## Nb3Ga (Pm-3m)
DFT-r2SCAN results
remark: doubtful
average vF: 3.265 10⁵ m/s

## ordered In0.5Sc0.5N (Cm, #8), lattice fixed to that of InGaN2
DFT-PBE results
calculated band gap: 1.97 eV